[HSE06 hybrid DFT] ordered W0.5Mo0.5Ge2, thin (110)-oriented layer, about 9 Å thick, with V for the outermost Mo: electronic density of states near the Fermi level (within about 0.2 eV) = 0.328 states/eV per atom, near-E_F spin polarization = -16.88 %, largest atomic spin magnetic moment = 2.601 Bohr magnetons
[HSE06 hybrid DFT] NbHf3C4 (Cmmm), C-site O (next to 4 Hf and 2 Nb), 1 in 16: energy of substitution = -3.36 eV
[PBEsol+D3(BJ)] ordered MgGe0.5Si0.5N2 (Pmn2_1), (010) facet, 11.4 Å film: VBM depth below vacuum = 4.15 eV
[WC] B8 aluminum phosphide, (11-20) facet, 10.7 Å film: calculated VBM–CBM gap = 0.00 eV; vs experimental value: bulk AlP (zincblende, F-43m): band gap = 2.43 eV (300 K, indirect)
[PET-MAD-S 1.6 (machine-learned potential)] TaTiSb (I4/mmm): cell volume per atom = 19.4 Å^3/atom
[r2SCAN meta-GGA] CdCoOS, (100) film, about 11 Å thick (on the ordered crystal's own axes): vacuum work function = 4.64 eV
[HSE06 hybrid DFT] CuSrP (P-6m2): electronic density of states near the Fermi level (within about 0.4 eV) = 0.108 states/eV per atom
[optPBE-vdW] alpha-germanium nitride, Ge-site Cu (site 2 of 2), 1 in 12 (remark: doubtful: it includes the strain energy of another functional's geometry): energy of substitution = 4.50 eV
[r2SCAN meta-GGA] PdNb2S2Se4 (C2/m), sheet, 1 layer (remark: doubtful: it includes the strain energy of another functional's geometry): formation energy from the elements = -0.85 eV atom⁻¹
[r²SCAN+SOC] V6Ga2C (I4/mmm), (101) surface, 4.4 Å film: electronic density of states near the Fermi level (within about 0.2 eV) = 1.227 states/eV per atom
[r2SCAN meta-GGA] Al2Nb3ZrC2 (P3m1), C-site B (next to 3 Nb and 3 Zr), 1 in 8 (remark: doubtful): energy of substitution = 0.89 eV
[HSE06 hybrid DFT] RbAgHgTe2 (C2/m), (100) surface, 20.6 Å film: VBM depth below vacuum = 4.32 eV